Calculated properties

[DFT (r2SCAN)] Sn₄ZnNi₃La₂ (P-4m2): volume = 20.9 Å³/atom
[DFT (r2SCAN)] Ga₃Pt₄Y₂Si (P-4m2): volume = 18.0 Å³/atom